PBE0-D3(BJ)//ωB97X-D3(BJ) gives the gas-phase dissociative electron attachment e⁻ + GaHCl2 → GaCl2⁻ + H (remark: not checked against measurements) a thermodynamic energy threshold E_thr at 0 K of 0.16 eV.